formula  functional  remark  hopping rate per path along the step edge, at its foot, at 25 °C [s⁻¹]  hopping rate per path along the step edge, at its foot, at 100 °C [s⁻¹]  hopping rate per path along the step edge, at its foot, at 250 °C [s⁻¹]  hopping rate per path along the step edge, at its foot, at 400 °C [s⁻¹]
single magnesium adatom at an A-type step, with its square microfacet, on Au(111)  transition-state theory on PBEsol with r2SCAN+rVV10's prefactor  the same calculation in r2SCAN+rVV10 missed its lab check on barriers; the adatom is metastable, as it's lower once it enters or rearranges the surface  360000  1e+07  4.5e+08  3.7e+09
single platinum adatom at an A-type step, with its square microfacet, on Ag(111)  transition-state theory on PBEsol with r2SCAN+rVV10's prefactor  the same calculation in r2SCAN+rVV10 missed its lab check on barriers; the adatom is metastable, as it's lower once it enters or rearranges the surface  100  12000  3e+06  6.3e+07